Simulation summary

When Re5Ni [P4/mmm] is calculated with PET-OMat-S (machine-learned potential), the stiffness matrix element C44 is 184.1 GPa, the VRH Poisson's ratio is 0.301, the longitudinal wave speed c_L in a polycrystal is 5.097 km/s, the polycrystalline transverse sound velocity is 2.720 km/s and the θ_D^el is 371.9 K. When In6AlSb7 [R3] is calculated with SevenNet-0+D3(BJ) (machine-learned potential), the stiffness matrix element C44 is 10.51 GPa, the VRH Poisson's ratio is 0.378, the empirically predicted hardness H_V is 1.746 GPa, the longitudinal wave speed c_L in a polycrystal is 3.290 km/s, the polycrystalline transverse sound velocity is 1.458 km/s and the θ_D^el is 150.9 K. We ran PET-OMat-S (machine-learned potential) on Cs2ZnCdAs2 [P-4m2] and found that its stiffness matrix element C44 is 4.75 GPa, its VRH Poisson's ratio is 0.231, its longitudinal wave speed c_L in a polycrystal is 2.204 km/s, its polycrystalline transverse sound velocity is 1.304 km/s and its θ_D^el is 135.1 K. When Ta3TiC2Pb2 [P3m1] (cell parameters taken from Ta3TiC2Ge2) is calculated with PET-OMat-S (machine-learned potential), the stiffness matrix element C44 is 187.0 GPa, the VRH Poisson's ratio is 0.314, the longitudinal wave speed c_L in a polycrystal is 5.485 km/s, the polycrystalline transverse sound velocity is 2.859 km/s and the θ_D^el is 394.9 K. When Y2Zn2Cd [P4/mbm] is calculated with PET-OMAD-S (machine-learned potential), the stiffness matrix element C44 is 42.61 GPa, the VRH Poisson's ratio is 0.308, the longitudinal wave speed c_L in a polycrystal is 3.999 km/s, the polycrystalline transverse sound velocity is 2.105 km/s and the θ_D^el is 250.9 K. We ran SevenNet-0 (machine-learned potential) on PdNi5 [P-62m] and found that its stiffness matrix element C44 is 60.92 GPa, its VRH Poisson's ratio is 0.353, its longitudinal wave speed c_L in a polycrystal is 5.587 km/s, its polycrystalline transverse sound velocity is 2.660 km/s and its θ_D^el is 393.4 K. When Y6RuO12 [R-3] is calculated with MACE-MPA-0 (machine-learned potential), the stiffness matrix element C44 is 66.00 GPa, the VRH Poisson's ratio is 0.307, the longitudinal wave speed c_L in a polycrystal is 6.455 km/s, the polycrystalline transverse sound velocity is 3.408 km/s and the θ_D^el is 472.7 K. We ran HISS on ScBiTe [P4/nmm] and found that its stiffness matrix element C44 is 15.74 GPa, its VRH Poisson's ratio is 0.318, its longitudinal wave speed c_L in a polycrystal is 3.624 km/s, its polycrystalline transverse sound velocity is 1.871 km/s and its θ_D^el is 208.1 K.